Simulation summary

With r²SCAN shifted to the HSE06 gap, we obtain for KGaO2 (space group Pbca, orthorhombic) a long-wavelength limit of the optical refractive index n∞ of 1.68, an electronic contribution to the dielectric constant of 2.84, an index of refraction at 589 nm of 1.71, a birefringence Δn at long wavelengths of 0.004, a birefringence at 589 nm of 0.004 and a constringence of 42.

With r²SCAN, we obtain for MgPd5Zn6 (space group Immm, orthorhombic) an electric field gradient Vzz at Mg of 1.63 ×10²¹ V/m², a Mg quadrupolar asymmetry parameter ηQ of 0.66, an abs(CQ) for Mg of 7.82 MHz and a position of the highest-frequency peak in the magnesium NQR spectrum of 2.19 MHz.

Calculations on LaFe2Ga (space group Pmma) with r²SCAN yield a bulk modulus B0 of 76 GPa.

Calculations on Y5Ru4Ga (space group P4/mmm) with r²SCAN yield a mean Bader basin volume V_Bader of Y of 14.8 Å3, a mean Bader basin volume V_Bader of Ru of 25.5 Å3 and a mean Bader basin volume V_Bader of Ga of 26.2 Å3.

With r²SCAN+U, we obtain for CaCrF5 (space group P212121) a ΔHf of -3.54 eV atom⁻¹.

With r²SCAN, we obtain for Y2Zr (space group I4/mmm, tetragonal) a volume per atom of 29.8 Å3/atom.

Calculations on V2Ni4Pt3 (space group C2/m) with r²SCAN yield a ΔHf of -0.34 eV atom⁻¹.

Calculations on AgCdGaTe3 (space group Cm, monoclinic) with r²SCAN+rVV10 yield an elastic modulus c46 of -5.1 GPa.

Calculations on La2CuZn (space group P4/mmm, tetragonal) with r²SCAN yield an electron occupation of the 5d subshell per lanthanum atom of 2.5, a barycentre of the filled part of the La 5d band referenced to the Fermi energy of -1.73 eV, an electron occupation of the 4f subshell per lanthanum atom of 0.2, a barycentre of the filled part of the La 4f band referenced to the Fermi energy of -1.19 eV, an electron occupation of the 3d subshell per copper atom of 9.7 and a barycentre of the filled part of the Cu 3d band referenced to the Fermi energy of -3.02 eV.

With r²SCAN, we obtain for La3Cu2S6 (space group I4/mmm, tetragonal) a Bader partial charge averaged over La sites of 1.94 e, a Bader partial charge averaged over Cu sites of 0.60 e and a Bader partial charge averaged over S sites of -1.17 e.

With r²SCAN+rVV10, we obtain for ordered Ga0.25Al0.75Sb (space group P-43m, cubic) an elastic modulus c11 of 87.3 GPa, an elastic modulus c12 of 41.7 GPa and an elastic modulus c44 of 41.7 GPa.

With r²SCAN+rVV10, we obtain for Cs8Au3Cl4F (space group R-3m, rhombohedral) a computed band gap including spin-orbit coupling of 3.27 eV.

With r²SCAN, we obtain for Rb3RhF6 (space group C2/m) a me* (22° from c*) of 5.3 mₑ, an electron effective mass along the b axis of 6.1 mₑ and an electron effective mass along [10−1] of 6.4 mₑ.

Calculations on Ti2NbMo2 (space group R-3m) with r²SCAN yield a magnetization M of 0.06 μB per atom.

With r²SCAN+U, we obtain for CoAlF6 (space group P-1, triclinic) a bulk modulus B0 of 42 GPa.

Calculations on TlCrGe2Cl8 (space group P-3, trigonal) with r²SCAN+U+rVV10 yield an effective density of states in the valence band at room temperature of 1.8e+20 per cm³, an energy separation to the next valence band of the same spin of 0.21 eV and a separation of the valence-band edges of the two spin channels of 0.17 eV.